Relaxed structures from a DFT study of these cases:
- the reaction CuCl(CO)* + H* (on O) → Cu vacancy holding 1 H + CuCl(CO)(g) at a top Cu atom (originally bonded to 1 O) on bare Cu2O(111)
- the reaction Cu* + HCl(g) + CO(g) → Cu vacancy holding 1 H + CuCl(CO)(g) at a top Cu atom (originally bonded to 1 O) on bare Cu2O(111)
- the vacancy left by removing a top Cu atom (originally bonded to 1 O) and putting 1 H in its place on bare Cu2O(111)
- the etch reaction 1/2 Cu2O(s) + HCl(g) + CO(g) → CuCl(CO)(g) + 0.5 H2O(g) of bulk Cu2O (Pn-3m)
- a top Cu atom (originally bonded to 1 O) carrying 1 Cl and 1 CO (the surface has 1 H on its O atoms) on bare Cu2O(111)

They can include metastable forms and reference structures, such as a clean host or a free molecule. Learned potentials proposed many of the starting structures, and made any amorphous part.

A slab (1 C, 1 Cl, 64 Cu, 1 H and 33 O atoms, net moment 2 μB), relaxed in r2SCAN+rVV10 with the first 48 atoms held:
100
Lattice="11.9648 0 0 -5.9824 10.3618 0 0 0 27.5" pbc="T T F"
O 3.5 1.739 6
O 9.482 1.739 6
O 0.509 6.92 6
O 6.491 6.92 6
Cu -1.04 2.603 6.627
Cu 4.942 2.603 6.627
Cu -4.031 7.784 6.627
Cu 1.951 7.784 6.627
Cu 3.378 0.077 6.687
Cu 9.361 0.077 6.687
Cu 2.124 2.662 6.716
Cu 8.107 2.662 6.716
Cu 0.387 5.258 6.687
Cu 6.369 5.258 6.687
Cu -0.867 7.843 6.716
Cu 5.116 7.843 6.716
O 0.505 3.472 7.111
O 6.487 3.472 7.111
O -2.486 8.653 7.111
O 3.496 8.653 7.111
Cu -2.011 4.684 7.224
Cu 3.971 4.684 7.224
Cu -5.002 9.865 7.224
Cu 0.98 9.865 7.224
O -0.15 0.395 8.472
O 5.833 0.395 8.472
O -3.141 5.576 8.472
O 2.841 5.576 8.472
Cu 0.05 3.676 8.914
Cu 6.032 3.676 8.914
Cu -2.941 8.857 8.914
Cu 3.041 8.857 8.914
Cu 1.334 1.229 9.211
Cu 4.325 1.218 9.158
Cu 7.316 1.229 9.211
Cu 10.307 1.218 9.158
Cu -1.658 6.41 9.211
Cu 1.334 6.399 9.158
Cu 4.325 6.41 9.211
Cu 7.316 6.399 9.158
Cu 2.772 3.872 9.252
Cu 8.754 3.872 9.252
Cu -0.219 9.053 9.252
Cu 5.763 9.053 9.252
O 2.842 2.11 9.836
O 8.824 2.11 9.836
O -0.149 7.291 9.836
O 5.833 7.291 9.836
O 5.617 3.832 10.741
O -3.44 9.043 10.713
O -0.116 3.688 10.757
O 2.861 9.077 10.77
Cu 7.202 4.632 11.3
Cu -3.217 7.274 11.258
Cu 4.469 10.064 11.336
Cu 5.649 2.085 11.395
Cu -1.592 4.608 11.4
Cu -1.879 9.817 11.364
Cu 1.291 9.885 11.367
Cu -4.989 10.041 11.419
Cu -0.184 1.858 11.461
Cu 1.272 4.723 11.476
Cu 4.136 4.744 11.452
Cu 2.782 7.358 11.503
Cu 2.689 1.891 11.633
Cu -0.433 7.184 11.639
Cu 5.597 7.349 11.649
Cu 8.881 2.142 11.652
O 8.787 5.469 11.817
O 5.666 0.297 11.939
O 2.701 5.648 12.145
Cu 11.648 0.439 13.312
Cu 7.893 6.097 13.36
O 5.231 7.268 13.443
O 2.732 1.761 13.453
O 8.735 2.32 13.467
O -0.637 7.181 13.46
Cu 4.239 2.789 13.649
Cu 7.159 3.244 13.645
Cu 8.422 0.535 13.717
Cu 1.176 2.69 13.714
Cu -1.525 2.936 13.727
Cu -0.337 5.377 13.656
Cu 0.822 8.261 13.709
Cu 5.681 0.52 13.786
Cu 5.509 5.512 13.819
Cu 3.781 8.38 13.768
Cu -3.54 10.353 13.82
Cu -2.272 7.919 13.87
Cu 6.782 8.04 14.091
O 2.238 9.199 14.246
O -0.079 3.759 14.393
O 5.572 3.798 14.413
O -3.646 8.765 14.66
O 5.157 9.601 14.71
H 4.905 9.976 15.561
Cl 5.549 0.862 15.896
Cu 6.27 3.026 16.056
C 7.174 3.651 17.438
O 7.796 4.031 18.31

A slab (1 C, 1 Cl, 64 Cu, 1 H and 33 O atoms), relaxed in r2SCAN+rVV10 with the first 48 atoms held:
100
Lattice="11.9648 0 0 -5.9824 10.3618 0 0 0 27.5" pbc="T T F"
O 3.5 1.739 6
O 9.482 1.739 6
O 0.509 6.92 6
O 6.491 6.92 6
Cu -1.04 2.603 6.627
Cu 4.942 2.603 6.627
Cu -4.031 7.784 6.627
Cu 1.951 7.784 6.627
Cu 3.378 0.077 6.687
Cu 9.361 0.077 6.687
Cu 2.124 2.662 6.716
Cu 8.107 2.662 6.716
Cu 0.387 5.258 6.687
Cu 6.369 5.258 6.687
Cu -0.867 7.843 6.716
Cu 5.116 7.843 6.716
O 0.505 3.472 7.111
O 6.487 3.472 7.111
O -2.486 8.653 7.111
O 3.496 8.653 7.111
Cu -2.011 4.684 7.224
Cu 3.971 4.684 7.224
Cu -5.002 9.865 7.224
Cu 0.98 9.865 7.224
O -0.15 0.395 8.472
O 5.833 0.395 8.472
O -3.141 5.576 8.472
O 2.841 5.576 8.472
Cu 0.05 3.676 8.914
Cu 6.032 3.676 8.914
Cu -2.941 8.857 8.914
Cu 3.041 8.857 8.914
Cu 1.334 1.229 9.211
Cu 4.325 1.218 9.158
Cu 7.316 1.229 9.211
Cu 10.307 1.218 9.158
Cu -1.658 6.41 9.211
Cu 1.334 6.399 9.158
Cu 4.325 6.41 9.211
Cu 7.316 6.399 9.158
Cu 2.772 3.872 9.252
Cu 8.754 3.872 9.252
Cu -0.219 9.053 9.252
Cu 5.763 9.053 9.252
O 2.842 2.11 9.836
O 8.824 2.11 9.836
O -0.149 7.291 9.836
O 5.833 7.291 9.836
O -0.143 3.822 10.723
O 5.587 3.924 10.699
O 2.725 8.94 10.741
O -3.166 9.036 10.75
Cu -1.688 10.035 11.268
Cu -0.194 2.067 11.354
Cu -1.666 4.65 11.38
Cu 7.124 4.714 11.373
Cu -3.203 7.29 11.378
Cu 4.22 9.821 11.424
Cu 1.305 9.913 11.435
Cu 5.694 2.234 11.465
Cu 1.318 4.692 11.516
Cu 2.7 7.246 11.533
Cu -4.666 9.857 11.465
Cu 4.156 4.774 11.554
Cu 2.795 2.066 11.669
Cu 8.781 2.123 11.666
Cu -0.16 7.105 11.695
Cu 5.842 7.42 11.667
O 8.724 5.496 11.872
O 11.732 0.334 12.038
O 5.809 0.491 12.041
O 2.709 5.589 12.294
Cu -1.426 2.989 13.445
Cu -0.63 9.652 13.421
O 2.718 2.061 13.51
O 8.795 2.221 13.501
Cu 0.993 2.893 13.474
O 5.845 7.521 13.508
Cu 4.258 3.063 13.634
Cu 7.228 3.164 13.633
Cu 5.811 5.68 13.633
O -0.139 6.856 13.553
Cu 8.733 0.392 13.714
Cu -0.174 4.962 13.678
Cu -3.022 5.634 13.686
Cu 1.246 8.048 13.737
Cu 4.21 8.354 13.702
Cu -4.455 8.269 13.808
Cu 2.939 0.26 13.867
Cu -0.337 0.613 13.881
O 5.711 3.971 14.163
Cu -1.629 7.766 14.232
O 2.638 9.045 14.269
O -2.96 8.97 14.573
O -2.376 6.124 15.318
Cu -0.227 3.243 15.518
H -3.069 6.426 15.917
Cl -0.354 0.997 15.985
C -0.079 4.568 16.751
O 0.088 5.508 17.365

A slab (1 C, 1 Cl, 64 Cu, 1 H and 33 O atoms), relaxed in r2SCAN+rVV10 with the first 48 atoms held:
100
Lattice="11.9648 0 0 -5.9824 10.3618 0 0 0 27.5" pbc="T T F"
O 3.5 1.739 6
O 9.482 1.739 6
O 0.509 6.92 6
O 6.491 6.92 6
Cu -1.04 2.603 6.627
Cu 4.942 2.603 6.627
Cu -4.031 7.784 6.627
Cu 1.951 7.784 6.627
Cu 3.378 0.077 6.687
Cu 9.361 0.077 6.687
Cu 2.124 2.662 6.716
Cu 8.107 2.662 6.716
Cu 0.387 5.258 6.687
Cu 6.369 5.258 6.687
Cu -0.867 7.843 6.716
Cu 5.116 7.843 6.716
O 0.505 3.472 7.111
O 6.487 3.472 7.111
O -2.486 8.653 7.111
O 3.496 8.653 7.111
Cu -2.011 4.684 7.224
Cu 3.971 4.684 7.224
Cu -5.002 9.865 7.224
Cu 0.98 9.865 7.224
O -0.15 0.395 8.472
O 5.833 0.395 8.472
O -3.141 5.576 8.472
O 2.841 5.576 8.472
Cu 0.05 3.676 8.914
Cu 6.032 3.676 8.914
Cu -2.941 8.857 8.914
Cu 3.041 8.857 8.914
Cu 1.334 1.229 9.211
Cu 4.325 1.218 9.158
Cu 7.316 1.229 9.211
Cu 10.307 1.218 9.158
Cu -1.658 6.41 9.211
Cu 1.334 6.399 9.158
Cu 4.325 6.41 9.211
Cu 7.316 6.399 9.158
Cu 2.772 3.872 9.252
Cu 8.754 3.872 9.252
Cu -0.219 9.053 9.252
Cu 5.763 9.053 9.252
O 2.842 2.11 9.836
O 8.824 2.11 9.836
O -0.149 7.291 9.836
O 5.833 7.291 9.836
O 5.632 3.838 10.713
O 2.738 8.947 10.735
O -3.203 9.023 10.73
O -0.122 3.825 10.756
Cu -1.73 10.053 11.215
Cu 7.171 4.661 11.313
Cu -0.174 2.093 11.422
Cu -1.631 4.702 11.366
Cu 2.765 7.221 11.446
Cu -3.163 7.267 11.356
Cu 4.239 9.814 11.435
Cu -4.683 9.88 11.438
Cu 1.279 9.893 11.403
Cu 5.737 2.133 11.462
Cu 1.349 4.733 11.478
Cu 4.17 4.708 11.479
Cu 8.727 1.902 11.653
Cu 2.92 2.119 11.673
Cu 5.942 7.462 11.667
Cu -0.269 7.129 11.757
O 8.726 5.476 11.868
O 5.772 0.399 12.088
O 11.734 0.351 12.059
O 2.772 5.582 12.248
Cu -0.604 9.211 13.17
O 8.725 1.848 13.489
O 2.965 2.094 13.517
Cu -0.081 5.477 13.461
O 6.076 7.64 13.506
Cu 1.15 7.634 13.592
Cu 8.686 0.013 13.73
Cu 1.318 2.879 13.697
Cu 10.248 2.891 13.657
Cu 7.339 3.033 13.701
Cu 4.474 3.124 13.685
Cu -3.016 5.475 13.706
Cu 6.058 5.815 13.713
Cu 4.318 8.198 13.69
Cu -4.17 8.317 13.668
Cu 3.122 0.284 13.756
Cu -0.222 0.553 13.901
O 5.939 4.077 14.103
O 2.623 8.618 14.129
O -2.498 8.918 14.105
O -0.188 3.754 14.236
Cu -1.355 7.294 14.153
O -2.325 6.002 15.343
H -2.971 6.484 15.874
Cl -0.231 0.953 15.993
Cu -0.57 3.248 16.053
C -1.073 4.141 17.494
O -1.427 4.738 18.393

A slab (1 C, 1 Cl, 64 Cu, 1 H and 33 O atoms, net moment 2 μB), relaxed in r2SCAN+rVV10 with the first 48 atoms held:
100
Lattice="11.9648 0 0 -5.9824 10.3618 0 0 0 27.5" pbc="T T F"
O 3.5 1.739 6
O 9.482 1.739 6
O 0.509 6.92 6
O 6.491 6.92 6
Cu -1.04 2.603 6.627
Cu 4.942 2.603 6.627
Cu -4.031 7.784 6.627
Cu 1.951 7.784 6.627
Cu 3.378 0.077 6.687
Cu 9.361 0.077 6.687
Cu 2.124 2.662 6.716
Cu 8.107 2.662 6.716
Cu 0.387 5.258 6.687
Cu 6.369 5.258 6.687
Cu -0.867 7.843 6.716
Cu 5.116 7.843 6.716
O 0.505 3.472 7.111
O 6.487 3.472 7.111
O -2.486 8.653 7.111
O 3.496 8.653 7.111
Cu -2.011 4.684 7.224
Cu 3.971 4.684 7.224
Cu -5.002 9.865 7.224
Cu 0.98 9.865 7.224
O -0.15 0.395 8.472
O 5.833 0.395 8.472
O -3.141 5.576 8.472
O 2.841 5.576 8.472
Cu 0.05 3.676 8.914
Cu 6.032 3.676 8.914
Cu -2.941 8.857 8.914
Cu 3.041 8.857 8.914
Cu 1.334 1.229 9.211
Cu 4.325 1.218 9.158
Cu 7.316 1.229 9.211
Cu 10.307 1.218 9.158
Cu -1.658 6.41 9.211
Cu 1.334 6.399 9.158
Cu 4.325 6.41 9.211
Cu 7.316 6.399 9.158
Cu 2.772 3.872 9.252
Cu 8.754 3.872 9.252
Cu -0.219 9.053 9.252
Cu 5.763 9.053 9.252
O 2.842 2.11 9.836
O 8.824 2.11 9.836
O -0.149 7.291 9.836
O 5.833 7.291 9.836
O 5.625 3.835 10.714
O 2.726 8.929 10.736
O -3.206 9.023 10.729
O -0.114 3.837 10.756
Cu -1.734 10.059 11.207
Cu 7.162 4.661 11.328
Cu -3.171 7.265 11.344
Cu -0.186 2.103 11.42
Cu -1.631 4.701 11.369
Cu 4.222 9.797 11.445
Cu -4.686 9.879 11.441
Cu 1.275 9.88 11.422
Cu 5.724 2.138 11.489
Cu 1.35 4.748 11.482
Cu 4.179 4.69 11.519
Cu 2.778 7.224 11.496
Cu 8.704 1.94 11.656
Cu 2.882 2.092 11.67
Cu 5.934 7.458 11.666
Cu -0.265 7.133 11.756
O 8.724 5.476 11.863
O 11.718 0.352 12.036
O 5.767 0.396 12.096
O 2.783 5.573 12.268
Cu -0.646 9.224 13.182
O 8.673 1.898 13.493
O 2.903 2.065 13.515
Cu -0.059 5.488 13.468
O 6.048 7.62 13.509
Cu 10.208 2.929 13.641
Cu 4.408 3.123 13.642
Cu 1.145 7.663 13.592
Cu 8.678 0.05 13.684
Cu 3.076 0.25 13.735
Cu 1.261 2.861 13.702
Cu 7.243 3.044 13.665
Cu -3.036 5.518 13.698
Cu 5.997 5.787 13.682
Cu 4.296 8.226 13.656
Cu -4.18 8.278 13.654
Cu -0.311 0.546 13.877
O 2.61 8.659 14.131
O -2.51 8.893 14.109
O -0.223 3.771 14.244
O 5.845 4.069 14.154
Cu -1.353 7.289 14.154
O -2.353 6.01 15.345
H -2.992 6.51 15.868
Cl -0.343 0.943 15.969
Cu -0.65 3.251 16.045
C -1.174 4.113 17.496
O -1.541 4.69 18.403

A molecule (1 C, 1 Cl, 1 Cu and 1 O atoms), relaxed in r2SCAN+rVV10:
4
pbc="F F F"
Cu 0.271 -0.558 0.193
Cl 1.121 -2.309 0.801
C -0.459 0.947 -0.329
O -0.933 1.92 -0.666
